Simulation summary

crystal & functional & remark & result \\
\hline
protolysis reaction MoF5(g) + HN(CH3)2(g) → Mo(N(CH3)2)F4(g) + HF(g) & r2SCAN-D4//ωB97X-D3(BJ) & the same calculation in ωB97M-V missed its lab check on transition metals' reaction enthalpies & ΔH of reaction at 298 K -47.2 kJ mol⁻¹ \\
ReCl5 + HI → ReCl4I + HCl (gas-phase protonolysis) & CCSD(T)//ωB97X-D3(BJ) & the same calculation in ωB97M-V missed its lab check on transition metals' reaction enthalpies; strong spin-orbit coupling is left out & ΔH of reaction at 298 K -23.9 kJ mol⁻¹ \\
vapor-phase protonolysis of Sb(N(CH3)2)3 with HI, yielding Sb(N(CH3)2)2I + HN(CH3)2 & ωB97M-V//ωB97X-D3(BJ) & - & ΔH of reaction at 298 K -96.4 kJ mol⁻¹; Gibbs free energy of reaction at 100 °C and 1 bar -108.3 kJ mol⁻¹; Gibbs free energy of reaction at 200 °C and 1 bar -111.5 kJ mol⁻¹; Gibbs free energy of reaction at 300 °C and 1 bar -114.5 kJ mol⁻¹; Gibbs free energy of reaction at 400 °C and 1 bar -117.4 kJ mol⁻¹ \\
IrHF5 + H2 → IrH2F4 + HF (gas-phase protonolysis) & PW6B95-D3(BJ)//ωB97X-D3(BJ) & the same calculation in ωB97M-V missed its lab check on transition metals' reaction enthalpies; a species has a lower, rearranged form; strong spin-orbit coupling is left out & ΔH of reaction at 298 K -147.9 kJ mol⁻¹ \\